Simulation summary

r2SCAN on HSE06 geometries run on c-Si, C_Si-N_i pair, charge 0, spin 1/2, about C1 symmetry, nucleus: Si with 4 Si at 2.36 to 2.44 Å, 5.74 Å from the atom with the most spin (remark: the isotropic part lacks core polarization) finished: A_iso(²⁹Si) = -69.2 MHz, anisotropic ²⁹Si hyperfine constant b (A∥ = a + 2b) = -5.14 MHz